First-principles data

barium gold germanide (BaAuGe) (P6₃/mmc)
functional: r²SCAN
abs. cross section per particle volume (small sphere in water, 400–700 nm): 29 μm²/μm³
abs. cross section per particle volume (small sphere in water, 700–1350 nm): 5.4 μm²/μm³

Sr₂ZnBi₅ intermetallic (I4mm)
functional: r²SCAN+rVV10
abs. cross section per particle volume (small sphere in water, 400–700 nm): 19 μm²/μm³
abs. cross section per particle volume (small sphere in water, 700–1350 nm): 3.5 μm²/μm³

yttrium tantalum nitride (Y₄TaN₅) (I4)
functional: r²SCAN
abs. cross section per particle volume (small sphere in water, 400–700 nm): 19 μm²/μm³
abs. cross section per particle volume (small sphere in water, 700–1350 nm): 23 μm²/μm³

SrMg₁₀Zn₂ intermetallic (Fmmm)
functional: r²SCAN
abs. cross section per particle volume (small sphere in water, 400–700 nm): 9.3 μm²/μm³
abs. cross section per particle volume (small sphere in water, 700–1350 nm): 2.3 μm²/μm³